DFT results

We ran r2SCAN meta-GGA on a neutral vacant In site (Va_{In}) (site 2 of 5) in In7GaP6Sb2 (No. 8) (32-atom cell, from the pure elements) and found that its defect formation energy is 3.14 eV.
When a neutral vacant As site (Va_{As}) in Zr2Cu2Si2AsP (No. 99) (32-atom cell, from the pure elements) is calculated with DFT (PBEsol), the defect formation energy is 2.28 eV.